| formula | system | method | remark | +3/+1 CTL referenced to the VBM of amorphous In<sub>2</sub>O<sub>3</sub> [eV] |
|---|---|---|---|---|
| an O vacancy with added H near the interface of amorphous HfO2 on amorphous In2O3 | 2.0 Å into the amorphous HfO2 from interface 1 | HISS | one site in one model; one charge is only metastable; the passivant doesn't stay bonded at the defect; the same calculation in HSE06 missed its lab check | 3.60 |